Simulation summary

r2SCAN, of the electrons alone run on BaBr2Cl4 (I4/mmm) finished: refractive index = 1.888
r2SCAN, of the electrons alone, at long wavelengths run on LaBO3 (Pnma) finished: refractive index = 1.893, birefringence = 0.099 [experiment: refractive index 1.856 (at 589 nm, middle principal value)]